Formula  Case  Method  Remark  Result
Al3Sc  (132) surface, L12 structure, unreconstructed, vicinal to (111), second lowest-energy edge termination in PBEsol at midway chemical potentials, whose least coordinated atom is Al with 6 neighbours, with 0.33 fewer Sc atoms per period than the crystal and its terraces would have  r²SCAN+rVV10 on rescaled PBEsol geometries  not checked against measurements  surface energy σ (chemical potentials midway between the pure elements' limits) 1.84 J m-2
amorphous In-Ga-Zn oxide (In:Ga:Zn = 1:2:1)  O atom (neighbours Ga at 1.84 Å (which has 4 O), Ga at 1.86 Å (4 O), Zn at 1.89 Å (4 O); 2.48 Å from the defect) at an O vacancy (charge +2; the missing O was bonded to 3 Ga; nearest metals Ga at 2.5 Å, Ga at 2.7 Å, Ga at 3.3 Å, Zn at 3.3 Å and Zn at 3.4 Å), 1 eV broadening, energy scale calibrated to ZnO's measured peak  r²SCAN with half a core hole  not checked against measurements; a learned potential made the glass; includes a lasting rearrangement of the glass  σ_peak (O K-edge absorption, 1st of 2 peaks) 1.33 Mb; O K-edge absorption cross section at the 2nd of 2 peaks 0.84 Mb
amorphous InGaZnO4 of low density (5.53 g/cm³)  O atom (bonded to 4 In; 3.14 Å from the defect) at interstitial H (charge +1; as a hydroxyl; nearest metals Zn at 2.4 Å, Ga at 2.5 Å, Ga at 2.5 Å, In at 2.6 Å and In at 3.0 Å)  r2SCAN  not checked against measurements; a learned potential made the glass; without the cell's charged background, about 0.2 eV higher per unit of positive charge; with the core hole its sign may differ  initial-state O 1s core-level shift (CLS) from the mean O binding energy in the defect-free film 0.06 eV; initial-state O 1s core-level binding energy shift relative to the same atom in the defect-free structure 0.13 eV
Cu(111) (clean surface)  O atom (bonded to H and C; donating an H bond to O) of intact adsorbed acetylacetone (enol), at a coverage of 1.14/nm²  RPBE ΔSCF on r²SCAN+rVV10 geometries  not checked against measurements  core-level O 1s binding-energy shift (relative to O bonded to H and C in gaseous Hacac, after adding the adsorbate-free surface's work function) -1.12 eV
CH2C(O)CHC(CH2)O/Co(0001)  -  r²SCAN+rVV10//rev-vdW-DF2  the same calculation in rev-vdW-DF2 missed its lab check  ΔEf (vs. CH4(g), H2O(g), H2(g)) 5.30 eV
H interstitial in amorphous In-Zn-O (In:Zn = 1:3)  q = -1, H attached to an O that binds Zn at 2.07 Å, Zn at 2.17 Å and In at 2.21 Å, with the second-nearest O 1.98 Å from H  r2SCAN  a learned potential made the glass; this method's wavenumbers just missed their lab check  O-H stretching mode frequency (harmonic) 3393 cm-1; O–H distance 0.982 Å; net atomic charge of H from Bader analysis 0.57 e
amorphous Ga-Zn-O with Ga:Zn = 2:1  O atom (bonded to 2 Ga and 2 Zn at 1.84 to 2.29 Å), quenched sample no. 1, free of defects  r²SCAN with semicore states  such values missed their lab check; a learned potential made the glass  ¹⁷O quadrupolar coupling constant C_Q -3.41 MHz
bare Mo(110) slab  3-hexyne adsorbed, 1.12 nm² supercell  r²SCAN+rVV10  -  shortest distance from the molecule's C to the surface's Mo 2.14 Å; relative lengthening of the adsorbate's most stretched C-C bond on adsorption 17 %; Bader net charge of the adsorbate -1.14 e
non-crystalline In–Ga–Zn oxide with [In]:[Ga]:[Zn] = 1:1:4  O atom (bonded to 2 Ga and 2 Zn; 3.95 Å from the defect) at interstitial H (charge -1; as a hydroxyl; nearest metals Ga at 2.5 Å, Zn at 2.6 Å, Zn at 2.6 Å, In at 2.6 Å and Zn at 2.7 Å)  r2SCAN  not checked against measurements; a learned potential made the glass; it may ionize in a larger cell; metals trap two of the electrons, and in HSE06 such forms are almost never as stable as charge +1; without the cell's charged background, about 0.2 eV higher per unit of positive charge; with the core hole its sign may differ  initial-state O 1s core-level shift (CLS) from the mean O binding energy in the defect-free film 0.02 eV; initial-state O 1s core-level binding energy shift relative to the same atom in the defect-free structure -0.08 eV
polar orthorhombic HfO2 containing Sn on 6.25% of cation sites and uncompensated V_O on 1.56% of O sites  mechanically free, single SQS configuration Hf30Sn2O63, uniform polarization flip, spacer layers turn polar and polar layers turn into spacers  r²SCAN+rVV10  this method missed its lab check; real films switch at far lower fields  intrinsic switching field from the maximum slope of the energy path, forward 14.3 MV/cm; intrinsic Ec from the steepest slope of the path (backward) 11.9 MV/cm
Ir(111) (clean surface)  Cl atom (bonded to 3 Ir of the surface; one of 2 alike) of the adsorbed product of the step MoO2Cl* → MoO2* + Cl* (earlier: MoO2Cl2 dissociates at its bond to Cl), at a coverage of 0.98/nm²  PBEsol ΔSCF on r²SCAN+rVV10 geometries  its lab check passed, but had no case like this; the product may have lower forms  EB(Cl 2p3/2) (EF = 0, calibrated to one experimental line) 198.85 eV
amorphous SiO2 with 4.1 OH per nm²  trimethylaluminium adsorbed on a full inhibitor layer of bis(dimethylamino)dimethylsilane (bound by SiMe2(NMe2)2 + H* → SiC4H12N* + C2H7N; 2.1 per nm²), 1.45 nm² cell, gas at 10 Pa  transition-state theory on rev-vdW-DF2//r²SCAN+rVV10  not checked against measurements; one patch of a glass that a learned potential made; the slab has a lower form; with estimated vibrations  log10 of the equilibrium fractional coverage by the intact molecule at 250 °C, ignoring reactions -4.0
*SiHCl3 → *SiHCl2 + *Cl on TaSi2(10-12) (Si-terminated)  -  optB88-vdW//rev-vdW-DF2  the same calculation in rev-vdW-DF2 missed its lab check; a lower path, on which other bonds change too, may exist  activation barrier relative to the adsorbed reactant 0.54 eV; ETS − E(gas-phase reactant) 0.03 eV
Ge(001)-(2×1), bare except at the reaction site  reaction SiH2* → Si* + H2(g) (elimination from an adsorbed fragment; the group's H leaves with one of its own H atoms) bridging the two atoms of one dimer (Ge and Ge), 2.56 nm² surface cell  RPBE//r²SCAN+rVV10  not checked against measurements  energy of reaction to the separated products 0.96 eV; surface reaction energy excluding product desorption 0.99 eV; energy needed to release the adsorbed product into the gas phase -0.03 eV
amorphous-phase HfF4  top Hf atom (originally bonded to 6 F) carrying 3 CH3 (the surface has 3 F fewer), 1.39 nm² surface cell  r²SCAN+rVV10  one site of one small amorphous model  Bader atomic charge of Hf 2.56 e; total Bader charge of the ligands -1.56 e; Δz(Hf), outward positive 0.12 Å; minimum bond length of the Hf atom to the surface 2.07 Å; residual coordination number of the Hf atom to the surface 3
diamond (C)  tellurium at a substitutional site  r²SCAN with HSE06 band edges  an unsure finite-size correction; such peaks were too low in GaN  emission peak energy for radiative hole capture in charge state +1 2.56 eV
bare Si(100), with buckled dimers (p(2×2))  surface Si atom (bonded to 3 Si, and to O of the adsorbate; 0.5 Å below the adsorbate-free surface's top heavy atom) beside intact adsorbed MeOH, coverage 0.85 per nm²  PBEsol ΔSCF on r²SCAN+rVV10 geometries  -  silicon 2p3/2 ionisation energy referred to the adsorbate-free surface's vacuum level after calibration against a single measured line 105.24 eV; EB(Si 2p3/2) − EB(substrate Si 2p3/2) 0.90 eV
O vacancy close to the interface between SiO2 and 4H-SiC(1-100)  a-SiO2 side, 1.2 Å from interface 2, site with 2 Si nearest neighbors  HISS  one site in one model; a metastable level in HSE06; the defect moves or rebonds away from this site; the same calculation in HSE06 missed its lab check  trap energy ET − EV for the 0/-1 transition, with EV of 4H-SiC 2.88 eV; trap energy ET − EV for the -1/-2 transition, with EV of 4H-SiC 2.87 eV
the gas-phase dissociative electron attachment e⁻ + SiOI → SiI + O⁻  -  r²SCAN-D4//ωB97X-D3(BJ)  not checked against measurements  thermochemical reaction threshold ΔE(0 K) 4.34 eV
unsaturated bond on a Ga atom bonded to three N atoms, close to the interface of SiO2 on the polar faces of Al0.25Ga0.75N  0.6 Å into the Al0.25Ga0.75N from interface 1, the metal face, (0001), of Al0.25Ga0.75N against SiO2, total charge 0, reaction: Ga• + H2O → Ga-OH + H  RPBE  one path at one site in one model; the released atom ends up bonded, not free; may include a change elsewhere in the stack; the reactants have a lower arrangement; not checked against measurements  initial-state energy relative to the isolated neutral dangling bond and gas-phase H2O -0.51 eV
amorphous In-Zn oxide (In:Zn = 1:1)  O atom (bonded to 2 In and 2 Zn; 2.56 Å from the defect) at an O vacancy holding two H (charge +2; as one H on metal and a hydroxyl; the missing O was bonded to 4 In; nearest metals In at 1.9 Å, In at 2.2 Å, In at 2.3 Å, In at 2.3 Å and Zn at 3.5 Å)  r2SCAN  such values missed their lab check; a learned potential made the glass  ¹⁷O quadrupolar coupling constant C_Q -2.10 MHz; asymmetry parameter η of the electric field gradient tensor 0.45
clean Si(001)-2×1 with its top two layers of Ge  reaction SiH2Cl2(g) → SiH2Cl* + Cl* (dissociative adsorption; the two halves go to facing atoms of two dimer rows) at whichever two nearby dimer atoms give the lowest path (bare Ge and bare Ge), 2.36 nm² surface cell  HSE06-D3(BJ)//r²SCAN+rVV10  not checked against measurements  precursor-state adsorption energy before reaction (negative = bound) -0.62 eV; reaction energy relative to the separated reactants -1.25 eV
SnF3Br → SnF2Br + F (gas phase)  -  ωB97M-V//ωB97X-D3(BJ)  not checked against measurements  energy required to break the bond at T = 0 K 4.54 eV
hafnon (HfSiO4)  hafnium vacancy, charge -3, spin 1/2, about Cs symmetry, nucleus: O with 1 Si at 1.63 Å and 2 Hf at 2.11 to 2.31 Å, 2.84 Å from the atom with the most spin, mean of 2 alike  HSE06  this charge is never the stable one  isotropic part of the ¹⁷O hyperfine tensor -4.02 MHz; b(¹⁷O) in A∥ = a + 2b -3.70 MHz; eQV_zz/h at the ¹⁷O nucleus 3.05 MHz; ηQ 0.89; net unpaired spin inside the atomic Voronoi polyhedron 0.019 electrons; l = 0 projected spin population in the atom's PAW sphere 0.001 electrons